Calculations on Sr2InBiO6 in C2/m with HLE16 (remark: doubtful) yield a one-third of the trace of the high-frequency dielectric tensor of 4.730 and a long-wavelength index of refraction (isotropic average) of 2.175.